Calculated properties

La2SnPbO2 (P4mm) by TM → energy of mixing ΔE_mix (reference states: LaSnO and LaPbO, both in space group P4/nmm) 3.172 meV per atom
tetragonal La4SnPb3O4 (I4mm) by HISS → energy of mixing ΔE_mix (reference states: LaSnO and LaPbO, both in space group P4/nmm) 1.460 meV per atom